Simulation summary

* amorphous InGaZnO4 (cooled at 270 K/ps), Ga atom (bonded to 4 O; 3.46 Å from the defect) at an O vacancy holding one H (charge -1; as H on metal; the missing O was bonded to 2 In and 1 Ga; nearest metals Ga at 1.6 Å, In at 2.1 Å, In at 2.7 Å, Ga at 3.5 Å and Ga at 3.6 Å): HSE06 on r2SCAN geometries (remark: such values missed their lab check; a learned potential made the glass; it may ionize in a larger cell; metals trap two of the electrons, and in HSE06 such forms are almost never as stable as charge +1) quadrupole coupling C_Q of ⁷¹Ga 13.2 MHz